* full-Heusler NbFe2Al (Fm-3m), (110)-plane biaxial strain: -2%: vdW-DF (remark: doubtful: the gap is so narrow that the bands may be crossed or inverted) theoretical band-gap energy 0.0 eV
* Ca2VN3 (C2/c), constrained to the Ca2NbN3 lattice: r2SCAN frequency of the lowest Γ-point optical mode (negative values denote imaginary frequencies) -286.7 cm-1